[optB88-vdW] Hf2VN3 (P-3m1), (10-10) surface, 8.1 Å film (remark: doubtful): density of states within about 0.2 eV of the Fermi energy = 0.513 states/eV per atom
[PBEsol] Rh₂Sb (Pnma), neutral Sb on the Rh site (site 2 of 2), 24-atom cell, Rh-rich: E_form = 3.81 eV
[HSE06] C₂Mg, thin (110)-oriented layer, about 14 Å thick: calculated bandgap = 3.57 eV
[rMS-RPBEl] kagome-staircase Ni₃O₈V₂, Sb at the Ni position (site 1 of 2), 1 in 6 (remark: doubtful: the moment doesn't fit the electron count, so bands are partly filled on this k-mesh): total spin moment per cell = 12.17 μ_B, largest on-site spin moment = 1.595 μ_B